Crystal; Symmetry; Case; Method; Result
BF6P; P21/m; -; r²SCAN+rVV10; ΔE_f -2.75 eV/atom
Mo2O3 (molybdenum(III) oxide); R-3c; -; r²SCAN+U; volume per atom 11.8 Å3/atom
Ca2C; Fm-3m; -; a learned potential, on a structure that the potential relaxed and DFT didn't; "equilibrium volume V_0 from ML force field relaxation only (no DFT relaxation) 20.61 Å3/atom; E_f (MLIP energy and geometry, not DFT-relaxed) 0.261 eV/atom; ML-potential decomposition energy (negative if stable, structure relaxed by the potential and not by DFT) 393 meV atom⁻¹"
barium nickel selenide (BaNi3Se4); Cm; -; DFT-r2SCAN; volume per atom 25.0 Å3/atom
In2VAsSe6; P2/c; -; r²SCAN+rVV10; volume per atom 25.5 Å3/atom
YTiNb; Pm; -; DFT-r2SCAN; volume per atom 22.5 Å3/atom
lutetium ruthenium silicide (LuRu2Si2); I4/mmm; (105) face; DFT-r2SCAN; electron work function 3.91 eV
LaAg3Sb2; P4/nmm; -; r²SCAN+rVV10; volume per atom 23.3 Å3/atom